Computed values

tetragonal MgGa2Bi in P4/mmm, #123
functional: r²SCAN
resistivity times mean free path along worst axis: 10.7 ×10⁻¹⁶ Ω m²

tetragonal HfZr2InC in P4/mmm, #123
functional: r²SCAN
resistivity times mean free path along worst axis: 19.1 ×10⁻¹⁶ Ω m²